{"formula": "a-SiO2 with 4.1 OH/nm²", "case": "reaction O-H* + O-SnBr3* → (O)2SnBr2* + HBr (later ligand exchange; following O-H* + SnBr4 → O-SnBr3* + HBr; the grafted Sn is bonded to one O of the surface), 1.45 nm² cell", "xc": "transition-state theory on HSE06-D3(BJ)//r²SCAN+rVV10", "remark": "r2SCAN+rVV10 missed its lab check on barriers; one patch of a glass that a learned potential made", "base-10 logarithm of the barrier-crossing rate constant in s⁻¹ at 100 °C": -4.8, "base-10 logarithm of the barrier-crossing rate constant in s⁻¹ at 200 °C": -1.2, "base-10 logarithm of the barrier-crossing rate constant in s⁻¹ at 300 °C": 1.2, "base-10 logarithm of the barrier-crossing rate constant in s⁻¹ at 400 °C": 2.8}